Relaxed structures from a DFT study of perovskite SrZrO3 with 1 Ta for Zr and 1 N for O in 8 formula units; lowest arrangement found, stress-free

They can include metastable forms, forms that only their symmetry keeps from distorting, and reference structures, such as a clean host or a free molecule. Many lattices were held, and may come from another functional. Learned potentials proposed many of the starting structures, and made any amorphous part.

A crystal, started in the perovskite structure (1 N, 23 O, 8 Sr, 1 Ta and 7 Zr atoms), relaxed in PBEsol with the lattice free:
40
Lattice="8.1303 0.0002 -0.0007 0.0002 8.2109 0.0298 -0.0007 0.0298 8.1473" pbc="T T T"
O 1.674 2.339 0.012
O 6.484 2.351 0.009
O 5.787 5.875 0.023
Sr 0.009 0.201 0.102
Sr 0.023 4.223 0.176
O 0.016 6.445 1.689
O 2.377 0.02 1.793
O 5.776 0.029 1.756
O 4.077 2.495 1.764
Zr 2.05 2.089 2.045
Zr 6.101 2.093 2.052
Zr 2.042 6.184 2.06
Zr 6.105 6.191 2.068
O 0.014 1.693 2.308
O 1.702 4.143 2.297
O 6.452 4.142 2.349
O 4.067 5.954 2.455
Sr 4.047 4.008 4.033
Sr 4.051 8.151 3.997
O 5.735 1.79 4.084
O 2.43 1.865 4.07
O 1.728 6.386 4.147
O 6.436 6.492 4.112
Sr 0.02 0.12 4.225
Sr 0.043 4.283 4.208
O 0.007 2.281 5.684
O 5.839 4.143 5.832
O 2.321 4.173 5.877
O 4.03 6.44 5.903
Zr 2.04 2.102 6.119
Zr 6.112 2.093 6.118
Zr 6.109 6.19 6.138
Ta 2.013 6.303 6.157
O 6.379 0.025 6.408
O 0.059 5.83 6.364
N 1.795 8.179 6.371
O 4.085 1.91 6.541
Sr 4.051 4.079 7.966
O 2.335 5.923 8.125
Sr 4.067 8.139 8.074

A crystal, started in the perovskite structure (1 N, 23 O, 8 Sr, 1 Ta and 7 Zr atoms), relaxed in r2SCAN+rVV10 with the lattice free:
40
Lattice="8.1529 0.0009 0.0006 0.0009 8.2306 0.0199 0.0006 0.02 8.1655" pbc="T T T"
O 1.685 2.333 0.01
O 6.495 2.355 0.008
O 5.817 5.892 0.016
Sr 0.005 0.19 0.097
Sr 0.027 4.229 0.151
O 0.018 6.458 1.701
O 2.374 0.017 1.808
O 5.807 0.028 1.763
O 4.09 2.48 1.762
Zr 2.056 2.092 2.048
Zr 6.119 2.097 2.057
Zr 2.048 6.196 2.057
Zr 6.124 6.202 2.066
O 0.015 1.71 2.314
O 1.719 4.151 2.288
O 6.461 4.15 2.35
O 4.08 5.965 2.432
Sr 4.056 4.031 4.049
Sr 4.065 8.169 4.01
O 5.76 1.793 4.092
O 2.43 1.875 4.078
O 1.746 6.385 4.15
O 6.439 6.504 4.114
Sr 0.02 0.107 4.217
Sr 0.047 4.275 4.208
O 0.007 2.271 5.708
O 5.874 4.147 5.842
O 2.307 4.176 5.896
O 4.04 6.425 5.907
Zr 2.047 2.099 6.131
Zr 6.13 2.093 6.13
Zr 6.128 6.198 6.145
Ta 2.021 6.314 6.163
O 6.377 0.018 6.423
O 0.062 5.858 6.366
N 1.818 8.186 6.367
O 4.097 1.919 6.544
Sr 4.062 4.089 7.995
O 2.333 5.936 8.133
Sr 4.084 8.164 8.094

A crystal, started in the perovskite structure (1 N, 23 O, 8 Sr, 1 Ta and 7 Zr atoms), relaxed in LDA with the lattice free:
40
Lattice="8.0609 0.0009 -0.0001 0.0009 8.1429 0.0331 -0.0001 0.033 8.081" pbc="T T T"
O 1.651 2.338 0.012
O 6.439 2.344 0.01
O 5.724 5.816 0.028
Sr 0.009 0.213 0.11
Sr 0.021 4.196 0.192
O 5.713 0.032 1.733
O 0.016 6.401 1.662
O 2.37 0.022 1.763
O 4.044 2.501 1.751
Zr 2.035 2.073 2.028
Zr 6.049 2.077 2.037
Zr 2.026 6.134 2.045
Zr 6.054 6.142 2.054
O 0.015 1.666 2.292
O 1.675 4.111 2.295
O 6.411 4.111 2.343
O 4.033 5.904 2.459
O 2.422 1.837 4.038
Sr 4.016 3.964 3.993
Sr 4.019 8.076 3.956
O 5.676 1.766 4.052
O 1.701 6.349 4.116
O 6.395 6.453 4.081
Sr 0.02 0.127 4.199
Sr 0.043 4.26 4.182
O 0.007 2.27 5.621
O 2.315 4.144 5.816
O 5.775 4.111 5.775
O 3.997 6.404 5.854
Zr 2.023 2.085 6.069
Zr 6.061 2.078 6.069
Zr 6.059 6.14 6.091
Ta 1.995 6.248 6.109
O 0.058 5.763 6.32
N 1.766 8.115 6.339
O 6.339 0.027 6.369
O 4.051 1.888 6.504
Sr 4.018 4.042 7.89
Sr 4.036 8.057 8.002
O 2.326 5.863 8.063
